Simulation summary

MACE-MPA-0 (machine-learned potential) gives Co3Ni2Si10 in C2/m an incompressibility of 189 GPa.
PET-OMat-S (machine-learned potential) predicts that PtCuIr in F-43m has an incompressibility of 192 GPa.
MACE-MPA-0 (machine-learned potential) gives MgCd3Zn3O7 in Cm an incompressibility of 104 GPa.
PBEsol gives B2 ruthenium monoaluminide an incompressibility of 220 GPa. In experiments on it, the bulk modulus is 208 GPa.
r2SCAN predicts that In2GaN3 in P3m1 has an incompressibility of 152 GPa.
PET-MAD-S 1.6 (machine-learned potential) gives Li4AgBr5 in I4/mmm an incompressibility of 33 GPa.
Stillinger-Weber (force field) predicts that Cd8S2Se3Te3 in Pm has an incompressibility of 50 GPa.
PBE predicts that LiTaRu2 in Fm-3m has an incompressibility of 192 GPa.